C9H16O4 in No. 2 by r2SCAN+rVV10 => mean Bader basin volume (C) 7.6 Å³, mean Bader basin volume (H) 5.5 Å³, mean Bader basin volume (O) 17.6 Å³
Nd2Fe12P7 in No. 174 by r²SCAN => mean Bader basin volume (Nd) 17.0 Å³, mean Bader basin volume (Fe) 10.9 Å³, mean Bader basin volume (P) 16.0 Å³
Re3B in No. 63 by r²SCAN => mean Bader basin volume (Re) 14.0 Å³, mean Bader basin volume (B) 7.4 Å³
TiPd4Pt in No. 12 by r²SCAN => mean Bader basin volume (Ti) 9.5 Å³, mean Bader basin volume (Pd) 15.6 Å³, mean Bader basin volume (Pt) 17.6 Å³